a-SiO2 with a surface OH coverage of 4.1 per nm², reaction RuCpEt(CO)2 → Ru(C5H5)Et(CO)* + CO (RuCpEt(CO)2 = dicarbonyl(cyclopentadienyl)(ethyl)ruthenium) at a full inhibitor layer of acetic acid (bound by AcOH + OH* → C2H3O2* + H2O; 3.4 per nm²), 1.45 nm² surface unit cell
functional: optB88-vdW//r²SCAN+rVV10
remark: not checked against measurements; one patch of a glass that a learned potential made; the slab has a lower form
final-state energy with products adsorbed, relative to reactants at infinite separation: 1.14 eV

W(110)-(2×1)-O (0.5 ML, threefold hollow sites), MoOCl4 adsorbed, 1.13 nm² surface unit cell
functional: rev-vdW-DF2//r²SCAN+rVV10
remark: not checked against measurements; a structure isn't fully relaxed; includes a rearrangement of the surface
energy change on adsorption of the intact molecule (negative if bound): -2.46 eV

a-HfO2 with a surface OH coverage of 6.7 per nm², reaction Mo(cht)(CO)3 → Mo(cht)(CO)2* + CO (Mo(cht)(CO)3 = tricarbonyl(cycloheptatriene)molybdenum), 1.19 nm² slab cell, gas phase at 10 Pa
functional: transition-state theory on rev-vdW-DF2//r²SCAN+rVV10
remark: this method missed its lab check on sticking probabilities; one patch of a glass that a learned potential made; the saddle may be that of another motion
log₁₀ of the net reaction rate per surface site (s⁻¹) at 150 °C, side reactions ignored: -13.2
log₁₀ of the net reaction rate per surface site (s⁻¹) at 250 °C, side reactions ignored: -11.2
log₁₀ of the net reaction rate per surface site (s⁻¹) at 350 °C, side reactions ignored: -9.8
log₁₀ of the net reaction rate per surface site (s⁻¹) at 450 °C, side reactions ignored: -8.7

TiN(111), with a full layer of O in the places of the next N, and H on one O in three, carrying the product of O-H* + Ru(dmbd)(CO)3 → O-Ru(CO)3(dmbd·H)*, reaction Ru(CO)3(dmbd·H)* + H2 → Ru(CO)2(dmbd·H)(H2)* + CO, 0.93 nm² slab cell, gas phase at 10 Pa
functional: transition-state theory on optB88-vdW//r²SCAN+rVV10
remark: not checked against measurements; includes a rearrangement of the surface
Arrhenius activation energy referenced to the adsorbed state at 250 °C: 0.63 eV
log10 of the rate constant from the adsorbed state in s⁻¹ at 250 °C: 7.8

bare (0001) face of ruthenium, reaction [C11H26NSi]* + Hf(NMe2)4 → NMe2* + [C11H26NSi]Hf(NMe2)3* (Hf(NMe2)4 = tetrakis(dimethylamido)hafnium) at a full inhibitor layer of (dimethylamino)dimethyl(octyl)silane (bound by SiMe2(nOct)(NMe2) → SiC12H28N* + ½ H2; 1.9 per nm²), less one molecule per cell,, 1.57 nm² slab cell, gas phase at 10 Pa
functional: transition-state theory on optB88-vdW//r²SCAN+rVV10
remark: not checked against measurements; from a constrained structure, not a true saddle; the reference layer relaxed to a lower form; with estimated vibrations
log10 of the rate constant from the adsorbed state in s⁻¹ at 250 °C: -16.4

bare Cu(111), reaction [C8H20NSi]* + Ru(EtCp)2 → EtCp* + [C8H20NSi]Ru(EtCp)* (Ru(EtCp)2 = bis(ethylcyclopentadienyl)ruthenium) at a full inhibitor layer of butyl(dimethylamino)dimethylsilane (bound by SiMe2(nBu)(NMe2) → SiC8H20N* + ½ H2; 1.3 per nm²), 1.48 nm² cell
functional: r²SCAN+rVV10
remark: an unconfirmed saddle
Bader charge of the reacting Cu atom at the transition state: 0.02 e
Bader charge of the reacting N atom at the transition state: -1.47 e
Bader charge of the reacting Ru atom at the transition state: 0.67 e